DFT results

## MnCdBrCl3, ultrathin sheet
DFT-PBE results
remark: doubtful
electron affinity (EA): 4.29 eV

## Ge2SiN4 (No. 74), Bi atom occupying a Ge lattice site (Bi_Ge) (6-fold site), 1 of 8 replaced
DFT-PBEsol results
cell length a: 5.772 Å
cell parameter along the b axis: 5.844 Å
cell parameter along the c axis: 8.203 Å
average distance from the impurity site to the 6 nearest atoms: 2.208 Å
ΔV/V (per-atom volumes): 5.507 %

## Nb2Ti2CN3 (I4/mmm)
MACE-MPA-0 (machine-learned potential) results
B_0: 281 GPa

## Mg2Ba, film with its surfaces parallel to the (10-10) planes, thickness ≈ 11 Å, In substituted for the outermost Mg
vdW-DF-C09 results
WF: 1.68 eV

## (11-20)-oriented FeNi surface (No. 187), 6.2 Å thick
DFT-PBEsol results
net magnetic moment μ: 1.73 μB per atom

## ordered Ge0.25Si0.75O2 (No. 71), Fe atom occupying a Si lattice site (Fe_Si) (site 1 of 2), 1 of 9 replaced
DFT-HSE06 results
remark: doubtful
calculated largest eigenvalue gap in the neighborhood of the Fermi level: 2.098 eV

## As2S3 (No. 2)
HSE06@PBE results
calculated band gap: 2.36 eV
expt.: As2S3 (amorphous): band gap = 2.4 eV

## FeNi3, film with its surfaces parallel to the (111) planes, thickness ≈ 8 Å, Pd substituted for the outermost Ni
DFT-PBEsol results
net magnetic moment μ: 1.07 μB per atom